Computed values

| formula | system | theory | force pulling the Cl back (at 12.9 fs) [eV/Å] | force pulling the Cl back (at 23.84 fs) [eV/Å] | force pulling the Cl back (at 41.44 fs) [eV/Å] | force pulling the Cl back (at 61.24 fs) [eV/Å] | force pulling the Cl back (at 85.44 fs) [eV/Å] |
|---|---|---|---|---|---|---|---|
| initially bare Ge(100), with buckled dimers (p(2×2)), then modified (added HCl: 4.7 per nm²) | recoil ejection of Cl from the surface, kick along the outward normal to the Cl atom, which has 1 Cl-Ge bond to the surface and is outermost, 1.28 nm² cell at 0 K, one trajectory after a recoil of 4.224 eV | r2SCAN molecular dynamics | 2.32 | 2.02 | 1.43 | 0.76 | 0.37 |